reaction C2F2(g) → C2F(g) + F(g), parent molecule: difluoroacetylene | B2GP-PLYP-D3(BJ)//ωB97X-D3(BJ) (remark: not checked against measurements) | bond dissociation energy at 0 K 5.39 eV
gaseous RuF2⁻, anion of: ruthenium difluoride | ωB97M-V//ωB97X-D3(BJ) | ground-state spin multiplicity 4
loss of one H atom from adsorbed AlHI to the surface, forming AlI* and H*, on Al-terminated Al3Ti(110) | optB88-vdW//rev-vdW-DF2 (remark: the same calculation in rev-vdW-DF2 missed its lab check) | activation barrier from the adsorbed reactant 0.38 eV
amorphous 5:1:6 indium-gallium-zinc oxide, Zn atom (bonded to 5 O; to 4 O without the defect; 2.33 Å from the defect) at interstitial H (charge -1; as a hydroxyl; nearest metals Zn at 2.3 Å, Zn at 2.3 Å, Zn at 2.5 Å, In at 2.6 Å and Ga at 2.7 Å) | r²SCAN (remark: not checked against measurements; a learned potential made the glass; it may ionize in a larger cell; metals trap two of the electrons, and in HSE06 such forms are almost never as stable as charge +1; includes a lasting rearrangement of the glass; without the cell's charged background, about 0.2 eV higher per unit of positive charge; with the core hole its sign may differ) | initial-state Zn 1s binding-energy shift (relative to its element's mean in the defect-free film) -0.12 eV | initial-state Zn 1s binding-energy shift (relative to the same atom without the defect) -0.37 eV
reaction Ru(cymene)(tmm)* → Ru(cyclo[C(C(CH3)2)CHCHC(CH3)CHCH])(tmm)* + H* on Ru(0001), cymene: p-cymene, tmm: trimethylenemethane | r2SCAN+rVV10//rev-vdW-DF2 (remark: the same calculation in rev-vdW-DF2 missed its lab check) | activation barrier from the adsorbed reactant 0.18 eV | energy of the transition state relative to the gas-phase reactant -2.10 eV
short-circuited Rh/o-Hf0.5Zr0.5O2/Rh heterostructure (polar Pca2_1 phase, all layers (001)-oriented), 8 cation planes thick, ordered alloy, fcc Rh strained to fit the film, abrupt single-domain model, polarization counted from cubic fluorite, at the interface that the polarization points away from | r2SCAN+rVV10 (remark: not checked against measurements; the electrode is strained by up to 6.2%; an electrode reconstructed) | distance from the film's outermost cations to the electrode's first plane 2.83 Å | buckling of the electrode's first plane 0.07 Å | Bader charge of the nearer half of the electrode 1.66 e/nm² | mean Bader charge of the film's outermost O -1.14 e | greatest height of the film's O beyond its outermost cations 1.26 Å
isolated slab with 5 metal-atom layers built from bulk P21/c HfO2 in the (111) orientation, with 1 adsorbed HF per face in a 49 Å² surface unit cell | PBEsol on r2SCAN+rVV10 geometries (remark: not checked against measurements; sensitive to the arrangement of H) | magnitude of the difference between its faces' vacuum levels 0.00 eV
the aqueous reaction H2O2 + In(OH)2(OIn(OH)2(H2O))(H2O) → In(OH)2(OOH)(H2O) + In(OH)3(H2O), undissociated molecules at 1 mol/L in pure water, no explicit solvent | LC-ωPBE-D3(BJ)/SMD//B3LYP-D4 (remark: checked against only a few measurements) | Gibbs energy of reaction at 25 °C 47.7 kJ/mol
methylated amorphous SiO2 with 2.8 Si-CH3/nm² and 1.4 OH/nm² (model of SiOCH), reaction O-H* + TiBr4 → O-TiBr3* + HBr, simulation cell cross-section 1.45 nm² | r2SCAN+rVV10 (remark: one patch of a glass that a learned potential made; the slab may have a lower form) | H-Br distance at the transition state (a bond that the reaction forms) 1.62 Å | Ti-O distance at the transition state (a bond that the reaction forms) 1.90 Å | O-H distance at the transition state (a bond that the reaction breaks) 1.28 Å | Ti-Br distance at the transition state (a bond that the reaction breaks) 2.97 Å | lower bound on the transition state's imaginary frequency 593 cm-1 | zero-point correction to the transition-state energy (relative to the separated reactants) -0.14 eV
a regular Si-Si bond near the interface of SiO2 on Si(001), 0.2 Å into the amorphous SiO2 from interface 2, total charge 0, reaction: Si-Si + H2 → Si-H + H-Si | r²SCAN (remark: one path at one site in one model; not checked against measurements) | energy of the initial state relative to the neutral site alone and H2 in the gas 0.34 eV | energy of the final state relative to the neutral site alone and H2 in the gas 0.62 eV
rutile TiO2 with 2 Al for Ti and 1 O vacancy in 16 formula units, lowest arrangement found, (101) film clamped to the lattice of RuO2, space group P1, the ideal rutile cell's axes, single domain at 0 K and fixed strain | r2SCAN+rVV10 with PBEsol's Born charges and ε∞ (remark: this method missed its lab check; the rutile cell can't hold a distortion that may lower it; functionals disagree over twofold along one direction; for one orientation of the dopants; the cell is polar, so this may be a frozen ferroelectric's response; undoped rutile TiO2 comes out much too soft) | mean static permittivity 184 | static permittivity normal to the film 322 | static permittivity along a 83.2 | static permittivity along b 71.8 | static permittivity along c 396
single Cu adatom on the adsorbate-free Ti-terminated TiN(111) face | rev-vdW-DF2 (remark: the program warned about an electronic state) | distance to the nearest Ti atom (at the easiest hop's saddle) 2.48 Å | height above the clean surface's outermost atom (at the easiest hop's saddle) 1.93 Å | Bader charge (at the easiest hop's saddle) -0.62 e | magnitude of its Hirshfeld spin moment (at the easiest hop's saddle) 0.09 μB
the gas-phase reaction TiCp(OMe)3 + HF → TiF(OMe)3 + CpH | ωB97M-V//PBE0-D3(BJ) (remark: not checked against measurements) | reaction enthalpy at 298 K -50.5 kJ/mol | Gibbs energy of reaction at 298 K and 1 bar -64 kJ/mol | Gibbs energy of reaction at 500 K and 1 bar -72 kJ/mol | Gibbs energy of reaction at 700 K and 1 bar -78 kJ/mol
the reaction Sc(CH3CH(CH2)CH3)Br2* → ScBr2* + CH3CH(CH2)CH3* on Al/Sc-terminated Al3Sc(111) | harmonic transition-state theory on RPBE//rev-vdW-DF2 | log10 of the forward rate constant in s⁻¹ (200 °C) 6.7 | log10 of the forward rate constant in s⁻¹ (300 °C) 7.6 | log10 of the forward rate constant in s⁻¹ (400 °C) 8.3 | log10 of the backward rate constant in s⁻¹ (300 °C, per site at unit coverages) 9.6
RhCl(CO)2(a) + SiCl3(a) → Rh(CO)2(a) + SiCl4(a) step at the silicon-terminated (011) plane of the MnP-type phase of RhSi (indexed with b < a < c) | harmonic transition-state theory on r2SCAN+rVV10//rev-vdW-DF2 (remark: the same calculation in rev-vdW-DF2 missed its lab check on barriers; the path may rise further; only an estimate, as no saddle converged) | log10 of the forward rate constant in s⁻¹ (200 °C, per site at unit coverages) 5.7 | log10 of the forward rate constant in s⁻¹ (300 °C, per site at unit coverages) 7.3 | log10 of the forward rate constant in s⁻¹ (400 °C, per site at unit coverages) 8.4 | log10 of the backward rate constant in s⁻¹ (300 °C, per site at unit coverages) 13.1
a-Si:H with 10 at.% H (H12Si108 model), one H2 molecule, at one cell's bottleneck, in a ring of 15 Si atoms, centred 1.4 Å from the nearest atom of the undisturbed glass, closest contact H to H 1.62 Å, at the transition state | r2SCAN+rVV10 (remark: a learned potential made the glass; for the intact gas, which may also react with the glass) | Bader charge of the molecule -0.05 e | bond length in the molecule 0.744 Å | largest displacement of an atom of the glass 0.61 Å | strain energy of the glass 0.35 eV
host-network oxygen near the interface of a-InGaZn4O7 covered by a-Al2O3, 1.9 Å into the amorphous Al2O3 from interface 1, total charge +1, reaction: O-H → H on another O, sought towards the channel's middle | HSE06 + transition-state theory with a kT/h prefactor (remark: one path at one site in one model; not checked against measurements) | log10 of the zero-point-corrected forward rate per second (at 125 °C) -5.8 | log10 of the zero-point-corrected forward rate per second (at 400 °C) 2.1
gas-phase dissociation iBu → Me2C=CH2 + H, parent molecule: isobutyl radical | ωB97M-V//ωB97X-D3(BJ) (remark: not checked against measurements) | bond dissociation energy at 0 K 1.26 eV
gaseous IrClBr⁻, triplet, anion of: bromochloroiridium | B2GP-PLYP-D3(BJ)//ωB97X-D3(BJ) (remark: the singlet is spin-contaminated, so the true gap is probably about twice this) | electronic energy of the singlet relative to the triplet 0.43 eV
β-Si3N4(10-10) after exchange of 1.5 N/nm² for Cl at a Cl:N ratio of 3:1, starting from the bare surface, reaction N(surface) + 3 HCl(g) → 3 Cl(surface) + NH3(g), 1.32 nm^2 surface supercell | (RPA+rSE)@PBEsol//r2SCAN+rVV10 (remark: not checked against measurements; a rebuilt layer, which a real surface needn't reach) | mean reaction energy (from zero up to this coverage) -5.41 eV
Si(100)-(2×1):H,NH2 with one of each on every dimer and all NH2 along the same edge of the row, Si atom (in ClH2Si; bonded to 2 H and Cl, and to N of the surface) of reacted SiH2Cl2 (split into ClH4NSi (with NH2 from the slab, with no bond to the surface) and Cl (on Si)), adsorbate coverage of 0.85 per nm² | PBEsol ΔSCF on r2SCAN+rVV10 geometries (remark: its lab check passed, but had no case like this; other products may be lower) | core-level Si 2p3/2 binding energy (from the vacuum level of the adsorbate-free surface, calibrated to one measured line) 106.03 eV | core-level Si 2p3/2 binding-energy shift (relative to the substrate's own line) 2.65 eV
amorphous ternary oxide containing indium and zinc in a mole ratio of 1 to 1, O atom (bonded to 1 In and 3 Zn; 3.14 Å from the defect) at interstitial H (charge -1; as H on metal; nearest metals Zn at 1.7 Å, Zn at 1.8 Å, In at 2.8 Å, Zn at 2.9 Å and Zn at 3.1 Å) | LAK on r2SCAN geometries (remark: such values missed their lab check; a learned potential made the glass; usually not the lowest form at this charge) | quadrupole coupling C_Q of ¹⁷O 1.62 MHz
In-doped wurtzite AlN with In on 33.3% of cation sites, film orientation (0001), +1% biaxial strain, Al32In16N48 simulation cell, one quasi-random structure | DFT-LDA (remark: the same calculation in r2SCAN+rVV10 missed its lab check) | electromechanical coupling kt² 7.2 %
gaseous S2F2, name: disulfur difluoride | ωB97X-D3(BJ) | zero-point energy 0.183 eV